Calculations on MoTaSr₂O₆ (space group I4/m, no. 87) with HSE yield a formation enthalpy of -2.81 eV atom⁻¹.
With r²SCAN, we obtain for InLi₃ (space group Fm3̄m, no. 225) a volumetric mass density of 3.07 g/cc, an energy relative to competing phases of 9 meV/atom, a cohesive energy Ec of 2.07 eV atom⁻¹ and a density of states at the Fermi level of 0.37 per eV per atom.
Calculations on Co₄ScP₂ (space group P4₂/mnm, no. 136) with r²SCAN yield a formation enthalpy of -0.70 eV atom⁻¹.
With GGA-PBE, we obtain for InPt₂La₂ (space group P4/mbm, no. 127) a formation enthalpy of -1.05 eV atom⁻¹.
Calculations on D03-type AlV₃ with GGA-PBE yield an average volume per atom of 14.1 Å^3/atom.
Calculations on Ta₂Hf₃Mg₂O₁₃ (space group P1̄, no. 2) (NM calculation) with HSE yield a calculated Eg (direct) of 4.70 eV and a volumetric mass density of 6.93 g/cc.
Calculations on Ni₂ScSi (space group P6₃/mmc, no. 194) with r²SCAN yield a formation enthalpy of -0.75 eV atom⁻¹.
With r²SCAN, we obtain for rhombohedral nickel subsulphide a shear modulus of 62 GPa and a Young's modulus E of 162 GPa.
When HBr (cubic, Fm-3m) is measured, the density is 2.78 g/cm³ (100 K). With optB86b-vdW, we obtain for hydrogen bromide phase III (space group Cmc2₁, no. 36) a volumetric mass density of 3.08 g/cc and an energy relative to competing phases of -96 meV/atom.
Experiment gives Zr0.25Nb0.75 (alloy) a band gap of 0 eV (metallic, no gap). With r²SCAN, we obtain for Nb₃Zr (space group Cmmm, no. 65) a calculated band gap Eg of 0.00 eV.
With GGA-PBE, we obtain for AlPd₃Tm₃Ge₂ (space group P6̄2m, no. 189) (remark: 4f levels left out) a calculated band gap Eg of 0.00 eV.
Calculations on Cs7Fe2F11 (space group Cmmm) with r²SCAN+U yield a formation enthalpy of -2.78 eV atom⁻¹.